First-principles data

With DFT (r2SCAN), we obtain for a C dangling bond back-bonded to three Si atoms near the interface of SiO2 on the polar faces of 4H-SiC (model 2) (0.8 Å into the 4H-SiC from interface 2, the C face, (000-1), of 4H-SiC against SiO2, total charge 0, reaction: C• + H2 → C-H + H) (remark: one path at one site in one model; only H's modes are counted; the same calculation in HSE06 missed its lab check) a ZPE correction to the forward barrier (H) of -0.111 eV, a zero-point correction to the forward migration or reaction barrier for ²H of -0.079 eV, a zero-point energy correction to the reverse barrier for hydrogen of -0.083 eV, a zero-point correction to the reverse barrier with deuterium of -0.058 eV, a reaction-energy shift from zero-point motion for ¹H of -0.029 eV and a zero-point vibrational energy (ZPVE) correction to the energy of reaction, deuterium case of -0.020 eV.

Calculations on a bilayer of GaSe-type GaInSe2 (Se-Ga-In-Se from the bottom) on ZrSe2 midway between AbC AccA and AbC BaaB stacking (stacking notation starts at the bottom, capitals mark anions, common in-plane lattice imposed on the layers) with DFT (LDA) (remark: not checked against measurements) yield an energy relative to AbC AccA stacking of 25.82 meV per unit cell, a perpendicular distance between facing atomic planes of neighbouring layers of 3.089 angstrom and an electrostatic potential difference (vacuum above minus vacuum below) of -212.2 mV.

Calculations on the aqueous cleavage of the Si-O bond of Si(C(CH3)3)(CH3)2-OSiH3 (a cluster model of a silylated oxide or low-k film) by HF (reactants plus 3 explicit H2O, etchant conc. 1 M, direct non-adduct route) with ωB97M-V/SMD//B3LYP-D4 (remark: this method missed its lab check) yield a reactant complex (RC) electronic energy relative to infinitely separated reactants of -28.0 kJ mol⁻¹, a transition-state electronic energy relative to separated reactants, Si-F bond making, Si-O scission and 4 H transfers of 58.2 kJ mol⁻¹ and a ΔE_elec of the product complex vs. separated reactants of -40.4 kJ mol⁻¹.

Calculations on interfacial Al at coincident Ru(0001)/3C-SiC(111) (Si-terminated) (most stable site, solute coverage 1 atom per 0.76 nm², 4:3 coincidence cell, 30° rotation, SiC strained 1.4% and 1.4%) with DFT (r2SCAN) (remark: an idealized interface, with no sites tried inside the SiC) yield a r_min(Al–Ru) measured from the solute of 2.61 angstrom, a r_min(Al–C) measured from the solute of 2.79 angstrom, a r_min(Al–Si) measured from the solute of 2.90 angstrom, a q_Bader of the Al solute of 1.99 e and a site volume of the Al solute from Voronoi tessellation of 14.5 Å3.

Calculations on the iron interstitial (Fe_{i}) in monoclinic HfO2 [P21/c, #14] (ground-state configuration in each charge state) with DFT (r2SCAN) (remark: not checked against measurements) yield a (2+/1+) CTL above the VBM of 2.55 eV, a rate of change with pressure of ET − EV for the (+2/+1) level of 4 meV/GPa and a pressure coefficient of the depth of the (+2/+1) charge transition level below the conduction band edge of 1 meV/GPa.

With LAK on r2SCAN geometries, we obtain for an O atom (bonded to 1 Ga and 2 Zn; 2.94 Å from the defect) at interstitial H (charge -1; as H on metal; nearest metals Zn at 1.7 Å, Ga at 1.7 Å, Ga at 2.7 Å, Zn at 2.8 Å and Zn at 3.1 Å) in amorphous ternary oxide containing gallium and zinc in a mole ratio of 1 to 2 (remark: such values missed their lab check; a learned potential made the glass; usually not the lowest form at this charge) a ¹⁷O NMR quadrupolar coupling parameter C_Q of 3.83 MHz.

Calculations on C on Ga's site near the interface of Al2O3 on GaN(0001) (3.3 Å into the GaN from interface 1, the Ga face, (0001), of GaN against Al2O3) with HISS (remark: one site in one model; the same calculation in HSE06 missed its lab check) yield a defect transition level (+1/-1) above EV of GaN of 3.52 eV.

With rev-vdW-DF2, we obtain for atomic hydrogen on the (110) surface of molybdenum precovered with 2.3 ethylcyclopentadienyl groups per square nanometer (surface cell area 1.75 nm²) a net adsorbate charge (Bader partitioning of the electron density) of -0.46 e, a change in surface work function after adsorption of 0.02 eV and an upper end of the adsorbate's harmonic vibrational spectrum of 1264 1/cm.

Calculations on SiHCl3* → SiHCl2* + Cl* on CsCl-type RuSi(110), Ru/Si termination, 2.1 C(CH2)3 per nm² precoverage (0.97 nm² cell, tmm: trimethylenemethane) with RPBE//rev-vdW-DF2 (remark: the clean surface's value is doubtful) yield a transition-state energy relative to that on the clean surface, both referenced to the gas phase of -0.11 eV.

With optB88-vdW//rev-vdW-DF2, we obtain for MoH on the Mo/Si-terminated (110) surface of tetragonal MoSi2 (remark: the same calculation in rev-vdW-DF2 missed its lab check) an E_f relative to Mo(s) and H2(g) of 1.29 eV.

With DFT (r2SCAN), we obtain for a pair made of oxygen on the nitrogen site and sulfur on the nitrogen site (ON–SN) in AlN (charge 0, C1 symmetry, local vibrational mode: the only one, in a phonon gap) (remark: its lab check passed, but had no case like this) a harmonic frequency of 607 1/cm and a harmonic vibrational frequency with ¹⁸O substituted for ¹⁶O at the defect O atom of 596 1/cm.

Calculations on a freestanding Hf0.5Zr0.5O2 membrane with (-111) faces and 6 cation layers, derived from the monoclinic P21/c polymorph (Hf and Zr alternating plane by plane, bare surfaces, 2 Sm on Hf sites and 1 O vacancy per 44 Å² lateral cell, dopants in the middle layers) with r2SCAN+rVV10 (remark: not checked against measurements; the k-mesh can miss a band edge; 4f levels left out) yield an ionisation energy on the higher-vacuum-level side of 6.89 eV, an IE (lower-E_vac face) of 6.36 eV, an electron affinity (E_vac − EC), higher-E_vac face of 3.38 eV, an electron affinity relative to the lower of the film's two vacuum levels of 2.85 eV and a calculated bandgap (counting any surface states) of 3.51 eV.

With ωB97M-V/SMD//B3LYP-D4, we obtain for the aqueous-phase silicon–germanium bond oxidation of SiH(OH)2-GeH3 (a model cluster for SiGe) with H2O2 as the oxidant and F⁻ present (stepwise oxidation mechanism, with 3 additional explicit waters, etchant as a preformed complex at 1 M) (remark: this method missed its lab check; ωB97M-V's barriers for Ge and SiGe are far above those from measured etch rates) an overall free-energy barrier ΔG‡ (25 °C, largest climb from the reactants or any earlier minimum) of 51.0 kJ mol⁻¹ and a log10(k_Eyring/s⁻¹) per bond at 25 °C with 1 mol/L pre-associated etchant of 3.9.

With HSE06 ΔSCF, we obtain for an O atom (bonded to 3 Al at 1.76 to 2.04 Å; 1.7 Å from the defect's centre; 3.5 Å into the amorphous Al2O3 from the interface) at an O vacancy (charge +2; 1.9 Å into the amorphous Al2O3 from the interface) in a stack of amorphous Al2O3 film on a β-Ga2O3(-201) substrate (remark: atoms' shifts narrowly missed their lab check; one small model of the interface; the glass has partly ordered) a ΔBE (O 1s, same atom, with defect minus without) of 1.75 eV.

Calculations on a C atom (in C4H13NSi2; bonded to 3 H and Si; one of 4 alike) of reacted SiMe3(NHSiMe3) (split into C4H13NSi2 (on Rh) and 2 × CH3 (on Rh)) on clean Rh(111) surface (adsorbed at an areal density of 1.01/nm²) with PBEsol ΔSCF on r2SCAN+rVV10 geometries (remark: not checked against measurements; other products may be lower; the hole is probably overscreened in this small cell) yield a core-level C 1s binding-energy shift (relative to C bonded to 3 H and Si in gaseous SiMe3(NHSiMe3), after adding the adsorbate-free surface's work function) of -0.15 eV.

Calculations on the aqueous Si(OH)2F-OSiH3 + HF2⁻ reaction (Si–O cleavage, SiO2 cluster model) (with 2 extra explicit water molecules and 1 M etchant, via an associative route) with ωB97M-V/C-PCM//B3LYP-D4 (remark: this method missed its lab check) yield a free energy of the pre-reaction complex with respect to the isolated reactants at 25 °C of 4.4 kJ mol⁻¹, a relative Gibbs energy of TS1 (Si-F formation, 25 °C, separated reactants taken as zero) of 21.9 kJ mol⁻¹, a ΔG(INT1, adduct) at 25 °C relative to separated reactants of 4.5 kJ mol⁻¹, a Gibbs free energy of the second intermediate (adduct) relative to the separated reactants at 25 °C of 27.8 kJ mol⁻¹ and a relative Gibbs energy of the post-reaction complex (25 °C, separated reactants as zero) of -5.6 kJ mol⁻¹.

Calculations on the aqueous cleavage of the Si-N bond of SiF3-NHBH2 (a cluster model of SiBN) by HF2⁻ (3 further explicit waters, etchant at 1 mol/L, associative path) with ωB97M-V/SMD//B3LYP-D4 (remark: this method missed its lab check; the change with temperature is unreliable; ωB97M-V's Si-N barriers are far below those from measured etch rates) yield an overall free-energy barrier ΔG‡ (80 °C, largest climb from the reactants or any earlier minimum) of 49.0 kJ mol⁻¹ and a log10 of the reaction rate per bond in 1/s from the Eyring equation at 80 °C with 1 M etchant of 5.6.

With transition-state theory on RPBE//r2SCAN+rVV10, we obtain for the reaction O2 → O* + O* (dissociative adsorption) on bare Pt(111) (1.07 nm² cell) (remark: r2SCAN+rVV10 missed its lab check on barriers; its electronic state is in doubt) a log10 of the gas-surface reaction rate in s⁻¹ per free site at a reactant gas pressure of 1 Torr and 200 °C of -3.4, a log10 of the gas-surface reaction rate in s⁻¹ per free site at a reactant gas pressure of 1 Torr and 300 °C of -2.4 and a log10 of the gas-surface reaction rate in s⁻¹ per free site at a reactant gas pressure of 1 Torr and 400 °C of -1.7.

With DD-RSH-CAM, we obtain for Au on Y's site in YAl3N4 [Cm] (an ordered alloy) a dNN(Au–N) at q = +2 of 2.02 angstrom, an off-centre displacement of the Au atom at charge +2 of 0.91 angstrom, a dNN(Au–N) at q = 0 of 2.11 angstrom, an off-centre displacement of the Au atom at charge 0 of 0.19 angstrom, a dNN(Au–N) at q = -1 of 2.10 angstrom and an off-centre displacement of the Au atom at charge -1 of 0.41 angstrom.

With ωB97M-V/SMD//B3LYP-D4, we obtain for the HF2⁻-induced splitting of the Ga–O bond in a water-solvated gallium silicate cluster (Ga(OH)2(H2O)-OSi(OH)3) (3 additional explicit H₂O, etchant at 1 mol L⁻¹, path starting with binding of the new group at the metal center) (remark: this method missed its lab check; includes the metal's uptake of water; the metal may hold too few waters; forms with a further bridge, which can be much lower, were left out) a reactant complex (RC) electronic energy relative to infinitely separated reactants of -107.2 kJ mol⁻¹ and a TS3 electronic energy (H transfer, vs. free reactants) of -90.9 kJ mol⁻¹.

Calculations on wurtzite-structure GaN containing 12.5 at.% beryllium and 12.5 at.% germanium relative to total cations (zero pressure, one Ga36Be6Ge6N48 SQS, single-domain state) with DFT (PBEsol) (remark: not checked against measurements) yield a C11 of 348 GPa, a C12 of 123 GPa, a C13 of 89 GPa, a C33 of 375 GPa and a C44 of 95 GPa.

Calculations on a lone Bi ad-atom on Ag(100) with transition-state theory on PBEsol with r2SCAN+rVV10's prefactor (remark: the same calculation in r2SCAN+rVV10 missed its lab check on barriers; the prefactor is assumed, and may be tenfold off) yield a Γex per path for adatom exchange with a surface atom at 25 °C of 0.11 s⁻¹, a Γex per path for adatom exchange with a surface atom at 100 °C of 47 s⁻¹, a Γex per path for adatom exchange with a surface atom at 250 °C of 49000 s⁻¹ and a Γex per path for adatom exchange with a surface atom at 400 °C of 2.3e+06 s⁻¹.

Calculations on titanium on the aluminum site (TiAl) in rhombohedral LaAlO3 (ground-state configuration in each charge state) with DFT (r2SCAN) (remark: rough, as the host's stress is far from linear; the supercell may bias an open shell's anisotropy; not checked against measurements) yield a slope of the defect formation energy versus biaxial strain in the (001) plane (tensile positive) for charge state 0 of -225 meV/%, a strain sensitivity of the defect formation energy under [100] uniaxial tensile stress, signed minimum over orientations (q = 0) of -55 meV/% and a strain sensitivity of the defect formation energy under [100] uniaxial tensile stress, signed maximum over orientations (q = 0) of -46 meV/%.

With RPBE, we obtain for W substituting for Al at the Σ7 (321)[-111] symmetric tilt grain boundary in CsCl-type RuAl (one solute atom per 1.00 nm²) (remark: not checked against measurements) an energy change on moving the solute from a substitutional site in bulk RuAl to the most stable segregation site of 0.19 eV.

With r2SCAN+rVV10//rev-vdW-DF2, we obtain for SiI2 on Si-precovered (15.6 nm⁻²), Si-terminated NbSi2(10-12) (surface cell area 1.53 nm²) (remark: the same calculation in rev-vdW-DF2 missed its lab check on clean surfaces; the surface itself rearranges; the layer rearranges into a lower form than its reference; an adsorbed state may be short-lived; the layer has a lower arrangement that the search missed; the layer is metastable) a chemisorption or physisorption energy (negative if bound) of -2.89 eV.

Calculations on a surface Ta atom (bonded to 3 N, and to 2 C and O of the adsorbate; level with the adsorbate-free surface's top heavy atom; one of 2 alike) beside reacted hexafluoroacetylacetone (enol) (split into C5HF6O2 (on Ta) and H (on Ta)) on bare θ-TaN(0001), ending in Ta (adsorbed at an areal density of 1.12/nm²) with r2SCAN ΔSCF on r2SCAN+rVV10 geometries (remark: its lab check passed, but had no case like this; the surface is metastable, as it has a lower form; other products may be lower) yield a ΔEB(Ta 4f7/2) relative to the substrate line of -0.60 eV, a Ta 4f7/2 XPS shift due to initial-state effects, measured from the substrate's own peak of -0.29 eV and a final-state (screening) contribution to the Ta 4f7/2 binding energy shift from the substrate line of -0.31 eV.

With r2SCAN+rVV10, we obtain for vacancy-compensated Sr-doped Pca2₁ Hf0.5Zr0.5O2, Sr on 3.12% of cation sites and vacancies on 1.56% of O sites ((111) film, in-plane biaxial strain -3%, a single quasi-random Zr16Hf15SrO63 configuration, best (lowest) unconstrained path found for reversing P in 32 f.u.) a volume per cation site (TS) of 32.67 Å3 and a calculated bandgap (at the transition state) of 4.13 eV.

With hybrid DFT (HSE06), we obtain for Sn on B's site beside O on N's site in free-standing monolayer h-BN (remark: depends on the cell's size; not checked against measurements) a formation energy when neutral (from α-Sn, O2 gas, α-B and N2 gas) of 2.39 eV.

Calculations on a gain peak (mostly the C-H stretch of CH bonded to two C and Hf) in the infrared difference spectrum (after less before, reacting groups only, field normal to the surface, 20 cm-1 line width) of the step HfCp(NMe2)3 → Hf(C5H5)(NMe2)2* + NMe2* on clean Si(100)-p(2×2) with buckled dimers (cell area 1.2 nm²) with r2SCAN+rVV10 (remark: not checked against measurements; the product may have lower forms) yield an increase in infrared intensity per cell (equivalent single line of the same height) of 3.6 km/mol.

Calculations on the dissociation of adsorbed Si2H6 into adsorbed SiH3SiH2 and H on F-covered, Si-terminated tetragonal WSi2(112) (16.9 F nm⁻²) (surface cell area 1.24 nm²) with RPBE//rev-vdW-DF2 (remark: not checked against measurements; the surface itself rearranges; the layer rearranges into a lower form than its reference; the layer has a lower arrangement that the search missed; may include a further rebuilding of the surface) yield a ΔE_rxn (species adsorbed separately) of 1.17 eV.

With DD-r2SCAN, we obtain for cobalt on the titanium site (CoTi) in rutile (TiO2) (net magnetization 1 μB (q = 0), 2 μB (q = -1), metastable geometry for q = -1) (remark: the same atoms are lower as another defect; a lower electronic state was found; depends on the cell's size; such values missed their lab check) a luminescence band width at 0 K for capture of an electron by the defect with charge 0 of 0.51 eV.

With PBEsol on HSE06 geometries, we obtain for an O vacancy (charge +2; 5.7 Å into the amorphous SiO2 from the interface; nearest its centre are Si at 1.9 Å, O at 1.9 Å and O at 2.0 Å) in a stack of amorphous SiO2 on amorphous InGaZnO4 (model 2) (remark: atoms' shifts narrowly missed their lab check; one small model of the interface; atoms move off their sites) a defect-induced initial-state O 1s core-level shift for one atom 2.7 Å from the defect center of 1.77 eV, a defect-induced initial-state Si 2p core-level shift for one atom 2.8 Å from the defect center of 2.21 eV, a defect-induced initial-state Si 2p core-level shift for one atom 2.9 Å from the defect center of 1.57 eV, a defect-induced initial-state Si 2p core-level shift for one atom 3.0 Å from the defect center of 2.06 eV, a defect-induced initial-state Si 2p core-level shift for one atom 3.2 Å from the defect center of 1.51 eV and an initial-state contribution to the defect-induced O 1s binding-energy shift ΔEB of an individual atom 3.3 Å from the defect center (algebraically lower of 2 distinct shifts at that distance) of 1.40 eV.